## hollandite KCr4O8, Fe-for-Cr substitution, 25% Fe
GGA-PBEsol results
density of states within about 0.4 eV of the Fermi level: 0.557 states/eV per atom
spin polarisation near the Fermi level: 16.59 %
net spin moment of the cell: 8.379 μB
largest spin moment on one atom: 1.975 μB

## arsenic monosulfide (AsS) [P212121, #19], Se-for-S substitution (site 1 of 2), 1 in 16
LDA results
calculated widest gap near the Fermi level: 1.514 eV
calculated gap between filled and empty levels: 1.514 eV
experiment: undoped AsS (α-realgar, P21/c): band gap 2.4 eV